formula & symmetry & functional & remark & formation enthalpy [eV per atom] \\
\hline
Sr$_{2}$Ca$_{2}$Cd$_{2}$P$_{2}$BiSb & Cm, no. 8 & HSE06 & - & -0.96 \\
K2Li2TeSe & Pmc21 & PET-OMAD-S (machine-learned potential) & - & -1.10 \\
hafnium titanium indium carbide HfTi$_{2}$InC & P4/mmm, no. 123 & PET-OMat-S (machine-learned potential) & - & -0.54 \\
HgAlSBr & P3m1, no. 156 & PET-MAD-S 1.6+D3(BJ) (machine-learned potential) & - & -0.97 \\
Sb$_{2}$AlNAs$_{2}$ & P3m1, no. 156 & PBEsol & - & 0.29 \\
calcium rhodium phosphide CaRh$_{4}$P$_{3}$ & P4/mmm, no. 123 & SOGGA & - & -0.98 \\
cadmium indium tin arsenide CdIn$_{2}$SnAs$_{4}$ & I$\bar{4}$2m, no. 121 & PET-OMAD-S (machine-learned potential) & - & -0.14 \\
Sb4SeTe5 & R-3m & LDA & - & -0.15 \\
scandium hafnium nitride ScHf$_{4}$N$_{4}$ & I4/m, no. 87 & optB88-vdW & - & -1.82 \\
Ag-Cu-In compound AgCu$_{6}$In & P$\bar{6}$m2, no. 187 & optB86b-vdW & - & 0.04 \\
La2Ru2Zn & Immm & BEEF-vdW & doubtful: it includes the strain energy of another functional's geometry & -0.28 \\
Au$_{2}$HgGeTe$_{4}$ & I$\bar{4}$2m, no. 121 & OFR2 & - & -0.04 \\
K2AgSb & Cmcm & rev-vdW-DF2 & - & -0.41 \\
Ti-Ir-Pt-Ni compound TiIrPtNi & Pmmm, no. 47 & r²SCAN & - & -0.75 \\
calcium tin sulfide CaSnS$_{3}$ & Pnma, no. 62 & PBEsol & - & -1.06 \\
CeNiAs & P63/mmc & SevenNet-0 (machine-learned potential) & - & -1.06 \\